First-principles data

| Compound | Symmetry | System | Functional | Remark | Result |
|---|---|---|---|---|---|
| NaO₄RhZr | Imma, no. 74 | - | r2SCAN | - | calculated least direct gap 1.57 eV |
| As₃SbSi₂Zn₂ | C2, no. 5 | P substituting for Si | HSE06 | - | transition level above valence band (+1/0) 1.12 eV; transition level below conduction band (+1/0) 0.27 eV; transition level above valence band (0/-1) 1.37 eV; transition level below conduction band (0/-1) 0.02 eV |
| α-quartz germanium oxide | P3₁21, no. 152 | complex of Hf substituting for Ge and a Ge vacancy | HSE06 | Hf_Ge–v_Ge(-2) can rearrange into a lower defect; Hf_Ge–v_Ge(-4) may not be converged | transition level above valence band (-2/-4) 4.64 eV; transition level below conduction band (-2/-4) 0.83 eV |
| baddeleyite-type hafnium dioxide | - | Sn substituting for Hf | r2SCAN with HSE06 band edges | further charges may be stable | transition level above valence band (0/-2) 4.38 eV; transition level below conduction band (0/-2) 1.30 eV |
| Remeika phase La₃Rh₄Sn₁₃ (100) surface | - | top layer half a layer of Sn, then 2 Sn and LaRh₄ | r2SCAN | - | work function 4.31 eV |
| SnGeO4 | I41md | F on O's site, site 8b at 0 0.19 0.73 | HSE06 | - | transition level above valence band (+1/0) 3.04 eV; transition level below conduction band (+1/0) 0.01 eV |
| AgCrP₂Se₆ | C2, no. 5 | - | HSE06 | - | calculated layer band gap 1.78 eV |
| HfMn₆Sn₆ (0001) surface | P6/mmm, no. 191 | top layer half a layer of Sn, then Sn | r2SCAN | - | tensile surface stress averaged over directions 1.0 N/m |
| CuOSeY (101) surface | P4/nmm, no. 129 | top layer Se, then CuO | r2SCAN | - | filled surface states above valence top 0.56 eV; tensile surface stress averaged over directions 0.8 N/m |
| GeMg₆O₈ | Fm3̄m, no. 225 | native Ge interstitial | r2SCAN with HSE06 band edges | further charges may be stable | transition level above valence band (+4/+2) 3.29 eV; transition level below conduction band (+4/+2) 2.89 eV; transition level above valence band (+2/0) 5.24 eV; transition level below conduction band (+2/0) 0.94 eV |
| BaFe₂P₂ | I4/mmm, no. 139 | neutral Ba vacancy, Ba-rich conditions | r2SCAN | - | defect formation energy 3.20 eV |
| SiC | - | Ge migration by the vacancy mechanism, 4H, on Si's site, paired with a vacancy of Si, charge 0, unpaired electrons: 2 | RPA+ on r2SCAN's orbitals | r2SCAN's gap at that k-point is only 0.38 eV in one structure, and the RPA is unsure at small gaps; The program warned of lost_moment; this method missed its lab check | migration barrier (at least along [2 1 0]) 5.21 eV |